We ran DFT-PBE on neptunium hexaboride (NpB6) [Pm-3m, #221] and found that its enthalpy of formation is -0.30 eV atom⁻¹.
We ran DFT-r2SCAN on Gd3CdN [Pm-3m, #221] and found that its enthalpy of formation is -0.88 eV atom⁻¹.